Calculated properties

[r²SCAN] Fe₄Al₃Si [P4/mmm], without spin polarization: volume per atom = 11.1 Å3/atom
[r²SCAN] Ba₃GeO₅ [I4/mcm]: volume per atom = 17.3 Å3/atom
[r2SCAN+rVV10] Y₃Sb₂Te [Immm]: volume per atom = 29.4 Å3/atom
[r²SCAN] Ag2MnSnTe4 [I-42m]: volume per atom = 33.0 Å3/atom